Q: What does HSE06 give for a Pt interstitial (Pt$_{\mathrm{i}}$) in calcium fluoride (Fm$\bar{3}$m, no. 225) (in the lowest-lying minimum on its diffusion path) (remark: a rival form or path lies close; not checked against measurements)?
A: The lowest principal value of the elastic dipole (positive if it expands the crystal) (charge 0) is 10.4 eV, the middle principal value of the elastic dipole (positive if it expands the crystal) (charge 0) is 17.4 eV and the highest principal value of the elastic dipole (positive if it expands the crystal) (charge 0) is 25.2 eV.

Q: What does PBEsol give for interstitial Ni in wurtzite BeO (P63mc) (in the lowest form on its migration path) (remark: a rival form or path lies close; not checked against measurements)?
A: The lowest principal value of the elastic dipole (positive if it expands the crystal) (charge 0) is 18.1 eV, the middle principal value of the elastic dipole (positive if it expands the crystal) (charge 0) is 24.3 eV and the highest principal value of the elastic dipole (positive if it expands the crystal) (charge 0) is 26.5 eV.

Q: What does r²SCAN give for a Mn interstitial (Mn$_{\mathrm{i}}$) in rhombohedral lanthanum aluminate (R$\bar{3}$c, no. 167) (in the lowest-lying minimum on its diffusion path) (remark: rough, as the host's stress is far from linear; a rival form or path lies close; the supercell may bias an open shell's anisotropy; not checked against measurements)?
A: The lowest principal value of the elastic dipole (positive if it expands the crystal) (charge 0) is 12.0 eV, the middle principal value of the elastic dipole (positive if it expands the crystal) (charge 0) is 15.2 eV and the highest principal value of the elastic dipole (positive if it expands the crystal) (charge 0) is 22.2 eV.

Task: estimate the HSEsol result for Sn incorporated on the Hf sublattice complexed with Sn incorporated on the Hf sublattice (Sn$_{\mathrm{Hf}}$–Sn$_{\mathrm{Hf}}$) in baddeleyite-type hafnium oxide (energetically preferred configuration in each charge state) (remark: not checked against measurements).
Answer: lowest principal value of the elastic dipole (positive if it expands the crystal) (charge 0) -3.1 eV, middle principal value of the elastic dipole (positive if it expands the crystal) (charge 0) -1.4 eV and highest principal value of the elastic dipole (positive if it expands the crystal) (charge 0) 3.8 eV